DFT results

c-Si, Ti in an interstitial position, charge +1, spin 3/2, about Td symmetry, nucleus: Si with 4 Si at 2.35 to 2.36 Å, 4.53 Å from the atom with the most spin, mean of 12 alike / r²SCAN on HSE06 geometries (remark: the isotropic part lacks core polarization) / isotropic hyperfine constant a(²⁹Si) -2.70 MHz / anisotropic ²⁹Si hyperfine constant b (A∥ = a + 2b) -0.11 MHz
alpha-quartz SiO2 (P3221), Zr on Si's site, charge -1, spin 1/2, about C2 symmetry, nucleus: Si with 4 O at 1.60 to 1.62 Å, 4.96 Å from the atom with the most spin, mean of 2 alike / r²SCAN on HSE06 geometries (remark: a lower, rearranged state exists; the isotropic part lacks core polarization) / isotropic hyperfine constant a(²⁹Si) -6.98 MHz / anisotropic ²⁹Si hyperfine constant b (A∥ = a + 2b) -0.24 MHz
beta-Si₃N₄, P replacing Si paired with P replacing Si, charge +1, spin 1/2, about C1 symmetry, nucleus: Si with 4 N at 1.73 to 1.76 Å, 2.94 Å from the atom with the most spin / HSE06 (remark: this charge is never the stable one; the isotropic part lacks core polarization) / isotropic hyperfine constant a(²⁹Si) -21.2 MHz / anisotropic ²⁹Si hyperfine constant b (A∥ = a + 2b) -0.86 MHz
4H-SiC, C vacancy paired with the Si vacancy, 4H polytype, charge 0, spin 1, on the hexagonal site of Si and the quasi-cubic site of C, about Cs symmetry, nucleus: Si with 4 C at 1.83 to 1.90 Å, 1.83 Å from the atom with the most spin / DD-PBE0 on HSE06 geometries (remark: the ground state is unsure; the isotropic part lacks core polarization) / isotropic hyperfine constant a(²⁹Si) 10.0 MHz / anisotropic ²⁹Si hyperfine constant b (A∥ = a + 2b) -0.50 MHz
zinc-blende SiGe, P replacing Si paired with the Si vacancy, an ordered alloy, charge 0, spin 1/2, about C1 symmetry, nucleus: Si with 4 Ge at 2.40 to 2.41 Å, 2.41 Å from the atom with the most spin / PBEsol on HSE06 geometries (remark: the ground state is unsure; the isotropic part lacks core polarization) / isotropic hyperfine constant a(²⁹Si) -13.3 MHz / anisotropic ²⁹Si hyperfine constant b (A∥ = a + 2b) -3.62 MHz
Si2N2O (Cmc21), C on N's site next to a vacancy of O, charge 0, spin 1/2, about C1 symmetry, nucleus: Si with 3 N at 1.74 to 1.76 Å, 3.9 Å from the atom with the most spin / HSE06 (remark: the isotropic part lacks core polarization) / isotropic hyperfine constant a(²⁹Si) -33.0 MHz / anisotropic ²⁹Si hyperfine constant b (A∥ = a + 2b) -2.67 MHz